formula; system; method; remark; result
amorphous GeO2; reaction Ge-O + H2O → Ge-OH + H-O of one molecule with one Ge-O bond, at one 1.75 Å bond picked as typical, with the attacked Ge bonded to 4 O, and the leaving O to 2 Ge at an angle of 132° to the bond, at the transition state; r²SCAN+rVV10; "a learned potential made the glass; the attacked bond doesn't fully break"; "net Bader charge of the germanium atom under attack 2.52 e; Bader charge on the leaving O atom -1.29 e; atoms-in-molecules (AIM) net charge of the molecule's oxygen -1.25 e; AIM charge on the hydrogen atom being transferred 0.66 e"
amorphous GeS2 network; reaction Ge-S + HF → Ge-F + H-S of one molecule with one Ge-S bond, transition structure for scission of a representative 2.26 Å bond in a 82° Ge–S–Ge bridge, target Ge bound to 4 S, departing S to 2 Ge; r²SCAN+rVV10; a learned potential made the glass; "net Bader charge of the germanium atom under attack 1.51 e; Bader charge on the leaving S atom -0.56 e; atoms-in-molecules (AIM) net charge of the molecule's fluorine -0.75 e; AIM charge on the hydrogen atom being transferred 0.37 e"